Calculated properties

r2SCAN-D4//ωB97X-D3(BJ) gives gaseous CrO2(OEt)2 (name: diethoxodioxochromium) (remark: not checked against measurements; the double hybrid and the other functionals disagree; the ion is at best metastable) an adiabatic ionization energy of 9.53 eV.
RPBE//rev-vdW-DF2 predicts that aluminum adatom on aluminum-precovered rhodium (111) (11.4 × 10¹⁴ preadsorbed atoms/cm²) (in-plane cell area 1.57 nm²) (remark: the same calculation in rev-vdW-DF2 missed its lab check on clean surfaces; the surface itself rearranges; the layer has a lower arrangement that the search missed; the search may have missed a lower arrangement of the layer) has a formation energy with solid elemental Al as reference of -0.87 eV.
PBE0-D3(BJ)//ωB97X-D3(BJ) predicts that the protonolysis reaction Ti(OH)Br3(g) + H2O(g) → Ti(OH)2Br2(g) + HBr(g) (remark: the same calculation in ωB97M-V missed its lab check on transition metals' reaction enthalpies) has an enthalpy change of the reaction at 298 K of 17.2 kJ mol⁻¹.
r2SCAN+rVV10 gives an isolated Cu adatom on Pt(111) covered with 0.25 ML of O (remark: the program warned about an electronic state; the added element's arrangement is assumed) a nearest-neighbor Pt distance at the lowest-energy site of 2.46 Å, a zad − z_top(clean) at the lowest-energy site of 0.69 Å, a QTAIM (Bader) charge at the minimum-energy site of 0.45 e and an adatom local spin magnetic moment, magnitude, by Hirshfeld analysis at the energetically most favorable site of 0.00 μB.
r2SCAN on HSE06 geometries predicts that C on O's site next to Zr on Si's site in alpha-quartz SiO2 (P3221) (charge +1, spin 1/2, about C1 symmetry, nucleus: Zr with 5 O at 1.89 to 2.58 Å and 1 C at 2.13 Å, part of the defect, 2.13 Å from the atom with the most spin) (remark: a lower, rearranged state exists) has a ⁹¹Zr quadrupole coupling constant CQ of 23.5 MHz and a net unpaired spin inside the atomic Voronoi polyhedron of 0.071 electrons.
optB86b-vdW on r2SCAN geometries predicts that Hf diffusion by exchange with a vacancy in molybdenum monocarbide (P-6m2, hexagonal) (Mo-site substitutional–vacancy pair, vacancy also on the Mo site) (remark: not checked against measurements; activation energies built on it missed their lab check) has an activation energy for migration within the (001) plane of 3.08 eV, an upper-bound activation energy for migration in three dimensions of 3.16 eV and a maximum saddle-point energy of the dopant-moving jumps, with the lowest dopant–vacancy pair as zero of 1.77 eV.
HSE06 on r2SCAN geometries gives C_N at the perfect basal screw dislocation in aluminium nitride (P6_3mc, hexagonal) (Burgers vector 1/3⟨11-20⟩, line along ⟨11-20⟩, core structure: shuffle set, in the middle of a six-membered ring, one defect per 12.4 Å of line) (remark: not checked against measurements) a charge transition level ε(0/-1) in the bulk, relative to the VBM of 1.66 eV.
HSE06 gives V_Zn-mediated Cu_Zn diffusion in cubic zinc monosulfide (path: the lowest for long-range travel, charge -2) (remark: not checked against measurements) a lowest principal component of the activation elastic dipole tensor, transition state minus the orientation average of the ground state (positive if the crystal expands) of -3.2 eV, an intermediate principal value of the saddle-point elastic dipole tensor relative to the orientation-averaged ground state (positive = expansive) of -2.8 eV and a max. principal value of the migration dipole tensor, transition state minus orientational average of the ground state (> 0 for expansion) of 1.6 eV.
harmonic transition-state theory on RPBE//rev-vdW-DF2 gives MoBr4* → MoBr3* + Br* over Si-terminated tetragonal MoSi2(112) in the presence of 4.0 N(CH3)2 per nm² (in-plane cell area 1.24 nm²) (remark: an adsorbed state may be short-lived; the surface itself rearranges; the layer rearranges into a higher form than its reference, and a lower one may exist; the path may rise further; only an estimate, as no saddle converged; may be too fast, as any rise to the separated fragments isn't counted; the reactant is unbound in this method, so this means little) a lg(k_fwd/s⁻¹) at 200 °C of -29.5, a lg(k_fwd/s⁻¹) at 300 °C of -22.6 and a lg(k_fwd/s⁻¹) at 400 °C of -17.9.
PBEsol gives the band of the symmetric Al-O stretch of OH bonded to two Al (one mode per cell) at the reacting site after the step O-H* + (O)2HfCl2* → (O)3HfCl* + HCl (earlier: HfCl4 binds at O-H and loses Cl as HCl, then the grafted group loses Cl as HCl to another O-H) on hydroxyl-covered (0001) face of alpha-Al2O3 with 15.3 bridged OH groups/nm² (in-plane cell area of 1.4 nm²) (remark: such values missed their lab check in r2SCAN+rVV10; the product may have lower forms; less sure, as it couples to atoms that were held) a harmonic vibrational frequency of 633 cm^-1.
ωB97M-V/C-PCM//B3LYP-D4 gives the aqueous cleavage of the Zn-O bond of Zn(OH)(H2O)2-OZn(OH)(H2O)2 (a cluster model of an oxide of In, Ga, Zn or Sn, such as IGZO or ITO) by HF2⁻ with NH4⁺ (route starting with metal binding of the new group, in 1 M pre-associated etchant with 3 extra explicit solvent waters) (remark: this method missed its lab check; the change with temperature is unreliable; the metal has fewer neighbors than in many solids, so may react far more easily than its film; the metal may hold too few waters; ωB97M-V's barriers on metals are below measured ones; forms with a further bridge, which can be much lower, were left out) a log10(k_Eyring/s⁻¹) per bond at 80 °C with 1 mol/L pre-associated etchant of 3.5.
r2SCAN+rVV10 gives adsorbed BF3 on clean GaN(10-10) (undissociated, 1.01 molecules/nm²) (remark: partly dissociated, with a bond stretched by over 18%) a surface deformation energy of 0.39 eV, an E_def(adsorbate) of 2.61 eV, an interaction energy of adsorbate and substrate frozen in their adsorbed geometries of -5.14 eV, a nonlocal dispersion contribution to the adsorption energy of -0.23 eV, an adsorption ΔZPE of 0.02 eV and a highest-frequency harmonic mode of the adsorbate of 1228 cm^-1.
HSE06 gives a Nb–N defect pair (Nb_Hf–N_i) in m-hafnium(IV) oxide (charge -1, spin 1/2, about C1 symmetry, nucleus: N with 1 O at 1.43 Å, 1 Nb at 2.10 Å and 2 Hf at 2.12 to 2.18 Å, part of the defect, 2.1 Å from the atom with the most spin) (remark: this charge is never the stable one) an isotropic ¹⁴N hfcc of -3.21 MHz, a ¹⁴N anisotropic hyperfine constant b (A∥ = a + 2b) of 1.28 MHz, a ¹⁴N NQCC of 7.25 MHz, a ηQ of 0.31, a net unpaired spin inside the atomic Voronoi polyhedron of 0.022 electrons and a s-orbital spin population in the atom's PAW sphere of -0.001 electrons.
binary-encounter-Bethe (BEB) theory on G0W0 levels//ωB97X-D3(BJ) predicts that gaseous MgCl(OSiMe3) (name: chloro(trimethylsiloxo)magnesium) (remark: not checked against measurements) has a total electron-impact ionization cross section at 100 eV of 19.9 Å², a total electron-impact ionization cross section at 200 eV of 15.4 Å², a total electron-impact ionization cross section at 500 eV of 8.87 Å² and a total electron-impact ionization cross section at 1000 eV of 5.33 Å².
HSE06 on r2SCAN+rVV10 geometries gives zincblende AlN with 25% Dy cation substitution (stress-free, Al36Dy12N48 SQS supercell, one configuration) (remark: not checked against measurements) a relative energy with respect to the wurtzite phase of 116.4 meV per formula unit.
HSE06 (partly with r2SCAN force constants) + T-matrix and Boltzmann transport predicts that Nb on Si's site in 4H-SiC (P63mc) (4H polytype, quasi-cubic (k) Si site, charge -1, 2 unpaired electrons, no free-carrier scattering, 1e20 defects/cm³, averaged over directions) (remark: the same calculation in r2SCAN missed its lab check on dopants that give free carriers; the defect's scattering is probably a little low; leaves out scattering by the defect's spin or reorientation; rough, as its electronic state depends on the k-points) has a lattice thermal conductivity κL at 200 K of 260 W m-1 K-1, a lattice thermal conductivity κL at 400 K of 129 W m-1 K-1 and a lattice thermal conductivity κL at 600 K of 90.8 W m-1 K-1.